First-principles data

DFT (LDA) gives MgAlPSe (R3m) a CBM effective mass of 0.37 m_e.

DFT-r2SCAN predicts that Na$_5$F$_4$Br (I4/m, no. 87) has a CBM effective mass of 0.49 m_e.

DFT-r2SCAN predicts that Rb$_4$HI$_2$Cl (Cmmm, no. 65) has a CBM effective mass of 0.88 m_e.

DFT-r2SCAN gives Pb$_3$SSe$_2$ (C2/m, no. 12) (remark: doubtful) a CBM effective mass of 0.16 m_e.

DFT (LDA) gives NaIrSe$_2$ (P$\bar{3}$m1, no. 164) a CBM effective mass of 0.27 m_e.

DFT (LDA) predicts that CsAgSnCl$_6$ (P312, no. 149) has a CBM effective mass of 0.93 m_e.

LAK gives CsLiMgS2 (I-4m2) a CBM effective mass of 0.47 m_e.

DFT-r2SCAN predicts that As2SO6 (C2/c) has a CBM effective mass of 2.23 m_e.

DFT-PBEsol gives RbTl$_2$TaO$_4$ (Cm, no. 8) a CBM effective mass of 0.76 m_e.

AM05 gives TaK2RbSe4 (I-42m, no. 121) a CBM effective mass of 1.02 m_e.

GAM predicts that Mg$_3$Zn$_5$S$_5$Se$_3$ (P3m1, no. 156) has a CBM effective mass of 0.20 m_e.

DFT-r2SCAN gives TlAgCs2Cl2F4 (No. 139) a CBM effective mass of 0.48 m_e.

DFT-r2SCAN predicts that Ba$_2$ZrPdO$_6$ (Fm$\bar{3}$m, no. 225) (remark: doubtful) has a CBM effective mass of 0.38 m_e.

r2SCAN+rVV10+SOC gives MgBeGe2As4 (I-4) a CBM effective mass of 0.21 m_e.

DFT-PBEsol gives K2CrH5 (P4/mmm) (remark: not the ground state; doubtful) a CBM effective mass of 0.69 m_e.

DFT-HSE06 gives Cs4Sn4Br5Cl7 (Pm) a CBM effective mass of 0.81 m_e.

r2SCAN+D3(BJ)-ATM gives RbTlO (R3m, no. 160) a CBM effective mass of 0.29 m_e.

DFT-HSE06 gives K$_2$ZrF$_6$ (P$\bar{3}$1m, no. 162) a CBM effective mass of 0.71 m_e.

vdW-DF3-opt2 gives Cs$_2$H$_2$FBr$_3$ (Fmm2, no. 42) a CBM effective mass of 0.39 m_e.

r2SCAN-L gives GaAl$_3$As$_3$Bi (R3m, no. 160) a CBM effective mass of 0.09 m_e.

DFT-PBEsol gives Cs2Ag2HfSe3S (P1) a CBM effective mass of 0.31 m_e.

DFT-PBEsol predicts that Li$_2$BaZrO$_4$ (I$\bar{4}$2m, no. 121) has a CBM effective mass of 0.68 m_e.

DFT-PBEsol gives Ag$_2$AlBTeSe$_3$ (P1, no. 1) a CBM effective mass of 0.15 m_e.

DFT-r2SCAN predicts that Li$_2$GaO$_2$F (P$\bar{3}$m1, no. 164) has a CBM effective mass of 0.52 m_e.